Crystal & System & Theory & Remark & Result \\
\hline
amorphous oxide with a metal composition of In:Ga:Zn = 2:1:1 & O atom (bonded to 2 In and 1 Zn; 2.65 Å from the defect) at an O vacancy holding one H (charge -1; as H on metal; the missing O was bonded to 2 In and 1 Ga; nearest metals In at 1.9 Å, Ga at 2.1 Å, In at 2.3 Å, Zn at 2.7 Å and Zn at 3.2 Å) & r²SCAN & not checked against measurements; a learned potential made the glass; it may ionize in a larger cell; metals trap two of the electrons, and in HSE06 such forms are almost never as stable as charge +1; without the cell's charged background, about 0.2 eV higher per unit of positive charge; with the core hole its sign may differ & initial-state ΔBE(O 1s) vs. the O mean in the defect-free film -0.39 eV; O 1s binding energy shift without final-state effects, relative to the same atom in the absence of the defect -0.23 eV \\
amorphous InGaZnO4 (cooled at 3 K/ps) & O atom (bonded to 2 In and 2 Ga; 2.80 Å from the defect) at interstitial H (charge +1; as a hydroxyl; nearest metals Zn at 2.4 Å, In at 2.6 Å, In at 2.7 Å, In at 2.8 Å and In at 2.8 Å) & r²SCAN & not checked against measurements; a learned potential made the glass; without the cell's charged background, about 0.2 eV higher per unit of positive charge; with the core hole its sign may differ & initial-state ΔBE(O 1s) vs. the O mean in the defect-free film -0.17 eV; O 1s binding energy shift without final-state effects, relative to the same atom in the absence of the defect 0.02 eV \\
amorphous Ga-Zn oxide (Ga:Zn = 1:5) & O atom (bonded to 1 Ga and 3 Zn; 2.91 Å from the defect) at an O vacancy holding one H (charge -1; as H on metal; the missing O was bonded to 2 Ga and 1 Zn; nearest metals Ga at 1.7 Å, Zn at 1.8 Å, Ga at 2.5 Å, Zn at 3.1 Å and Zn at 3.3 Å) & r²SCAN & not checked against measurements; a learned potential made the glass; metals trap two of the electrons, and in HSE06 such forms are almost never as stable as charge +1; without the cell's charged background, about 0.2 eV higher per unit of positive charge; with the core hole its sign may differ & initial-state ΔBE(O 1s) vs. the O mean in the defect-free film -0.22 eV; O 1s binding energy shift without final-state effects, relative to the same atom in the absence of the defect -0.27 eV \\
In$_{2}$O$_{3}$ in the amorphous state & O atom (bonded to 3 In; 3.70 Å from the defect) at an O vacancy (charge 0; the missing O was bonded to 3 In; nearest metals In at 1.7 Å, In at 2.0 Å, In at 2.6 Å, In at 3.8 Å and In at 3.8 Å) & r²SCAN & not checked against measurements; a learned potential made the glass; it may ionize in a larger cell; with the core hole its sign may differ & initial-state ΔBE(O 1s) vs. the O mean in the defect-free film -0.37 eV; O 1s binding energy shift without final-state effects, relative to the same atom in the absence of the defect -0.09 eV \\
amorphous In-Ga-Zn oxide (In:Ga:Zn = 10:1:1) & O atom (bonded to 3 In; 2.96 Å from the defect) at an O vacancy holding one H (charge -1; as H on metal; the missing O was bonded to 3 In; nearest metals In at 2.1 Å, In at 2.2 Å, In at 2.4 Å, Ga at 2.9 Å and In at 3.5 Å) & r²SCAN & not checked against measurements; a learned potential made the glass; it may ionize in a larger cell; metals trap two of the electrons, and in HSE06 such forms are almost never as stable as charge +1; includes a lasting rearrangement of the glass; without the cell's charged background, about 0.2 eV higher per unit of positive charge; with the core hole its sign may differ & initial-state ΔBE(O 1s) vs. the O mean in the defect-free film -0.03 eV; O 1s binding energy shift without final-state effects, relative to the same atom in the absence of the defect -0.04 eV \\
a-In-Ga-O (cation ratio In:Ga = 1:2) & O atom (bonded to 1 In and 2 Ga; 2.82 Å from the defect) at interstitial H (charge -1; as H on metal; nearest metals In at 1.9 Å, In at 1.9 Å, Ga at 2.7 Å, Ga at 2.8 Å and Ga at 3.3 Å) & r²SCAN & not checked against measurements; a learned potential made the glass; usually not the lowest form at this charge; without the cell's charged background, about 0.2 eV higher per unit of positive charge; with the core hole its sign may differ & initial-state ΔBE(O 1s) vs. the O mean in the defect-free film -0.51 eV; O 1s binding energy shift without final-state effects, relative to the same atom in the absence of the defect -0.10 eV \\
amorphous oxide with a metal composition of In:Ga:Zn = 1:4:1 & O atom (bonded to 1 Ga and 2 Zn; 2.68 Å from the defect) at interstitial H (charge -1; as H on metal; nearest metals Ga at 1.6 Å, Zn at 2.5 Å, Ga at 2.7 Å, In at 2.9 Å and In at 3.3 Å) & r²SCAN & not checked against measurements; a learned potential made the glass; usually not the lowest form at this charge; without the cell's charged background, about 0.2 eV higher per unit of positive charge; with the core hole its sign may differ & initial-state ΔBE(O 1s) vs. the O mean in the defect-free film -0.16 eV; O 1s binding energy shift without final-state effects, relative to the same atom in the absence of the defect -0.03 eV \\
a-In-Ga-O (cation ratio In:Ga = 1:5) & O atom (neighbours Ga at 1.80 Å (which has 4 O), Ga at 1.91 Å (6 O), Ga at 1.94 Å (6 O)), defect-free, quenched sample 2 & r²SCAN & not checked against measurements; a learned potential made the glass & initial-state ΔBE(O 1s) vs. the O mean in the defect-free film -0.50 eV \\